According to PBEsol ΔSCF on r2SCAN+rVV10 geometries, a C atom (bonded to H, O and 2 C) of intact adsorbed AlMe2(OiPr) on clean (110) surface of molybdenum (coverage 0.89 per nm²) (remark: not checked against measurements; at best metastable, as a reacted form is lower) has a core-level C 1s binding-energy shift (relative to C bonded to H, O and 2 C in gaseous AlMe2(OiPr), after adding the adsorbate-free surface's work function) of -0.91 eV.